rev-vdW-DF2//r²SCAN+rVV10 gives GaCl3 on hydroxylated w-ZnO(0001) with 5.6 bridge-bonded OH per nm² (coverage 0.92 per nm², intact) (remark: not checked against measurements; partly dissociated, with a bond stretched by over 18%; the slab has an unscreened polarization field; counts from the monomer, though the vapour can be largely dimers; at best metastable, as a reacted form is lower in r2SCAN+rVV10; a bond of the surface opens) a ΔE_ads (negative means binding) of -2.72 eV.
PBEsol on rescaled r²SCAN geometries predicts that a freestanding (110) thin film (t = 0.49 nm) of NZr in Fm-3m (3 atomic layers) has a max. site magnetic moment of 0.16 Bohr magnetons, a lowest signed atom-resolved magnetic moment (positive along the largest moment) of -0.02 Bohr magnetons and a net magnetic moment per 6-atom cell (sum of atomic moments) of 0.28 Bohr magnetons.